DFT results

Compound  Symmetry  Case  Method  Remark  Result
Ba2IrO5  Pnma  temperature: 600  r²SCAN  without scattering by spins  lattice thermal conductivity in its best direction at 600 K by the Boltzmann equation in r2SCAN 1.43 W/(m K); mean lattice thermal conductivity with one isotope of each element at 600 K by the Boltzmann equation in r2SCAN 0.99 W/(m K); lattice thermal conductivity along a at 600 K by the Boltzmann equation in r2SCAN 0.82 W/(m K); lattice thermal conductivity along b at 600 K by the Boltzmann equation in r2SCAN 1.43 W/(m K); lattice thermal conductivity along c at 600 K by the Boltzmann equation in r2SCAN 0.71 W/(m K)
triclinic Al4 O8 Si1  P-1, no. 2  temperature: 600  r²SCAN  -  lattice thermal conductivity in its best direction at 600 K by the Boltzmann equation in r2SCAN 10.83 W/(m K); mean lattice thermal conductivity with one isotope of each element at 600 K by the Boltzmann equation in r2SCAN 7.73 W/(m K); share of the heat-carrying phonons' scattering that is by four-phonon collisions at 600 K by the Boltzmann equation in r2SCAN 9.0 %; free path beyond which half of the heat is carried at 600 K by the Boltzmann equation in r2SCAN 15.1 nm; lattice thermal conductivity along a at 600 K by the Boltzmann equation in r2SCAN 5.82 W/(m K); lattice thermal conductivity along b at 600 K by the Boltzmann equation in r2SCAN 10.83 W/(m K)
monoclinic Hf1 Mo1 O4  C2/m, no. 12  temperature: 600  r²SCAN  without scattering by electrons  lattice thermal conductivity in its best direction at 600 K by the Boltzmann equation in r2SCAN 4.42 W/(m K); mean lattice thermal conductivity with one isotope of each element at 600 K by the Boltzmann equation in r2SCAN 3.45 W/(m K); lattice thermal conductivity along a at 600 K by the Boltzmann equation in r2SCAN 3.30 W/(m K); lattice thermal conductivity along b at 600 K by the Boltzmann equation in r2SCAN 3.60 W/(m K); lattice thermal conductivity along c at 600 K by the Boltzmann equation in r2SCAN 3.24 W/(m K)
orthorhombic As1 Mg1 P1 Sn1  I212121, no. 24  temperature: 600  r²SCAN  -  lattice thermal conductivity in its best direction at 600 K by the Boltzmann equation in r2SCAN 6.22 W/(m K); mean lattice thermal conductivity with one isotope of each element at 600 K by the Boltzmann equation in r2SCAN 6.09 W/(m K); share of the heat-carrying phonons' scattering that is by four-phonon collisions at 600 K by the Boltzmann equation in r2SCAN 15.88 %; free path beyond which half of the heat is carried at 600 K by the Boltzmann equation in r2SCAN 97.0 nm; lattice thermal conductivity along a at 600 K by the Boltzmann equation in r2SCAN 5.79 W/(m K); lattice thermal conductivity along b at 600 K by the Boltzmann equation in r2SCAN 6.04 W/(m K)
cubic Dy2 O4 Sr1  Fd-3m, no. 227  -  r²SCAN  -  lattice thermal conductivity in its best direction at 600 K by the Boltzmann equation in r2SCAN 6.08 W/(m K)